Computed values

- PZO (PbZrO3) (P21/m, no. 11): r2SCAN bulk modulus 99 GPa; vs experiment: PbZrO3 (orthorhombic (I), Pbam): bulk modulus = 154 GPa (K0' fixed at 4, Birch-Murnaghan fit, X-ray diffraction)
- Cu2HgSnTe4 (I-4, no. 82): HSE06 calculated direct band gap 0.328 eV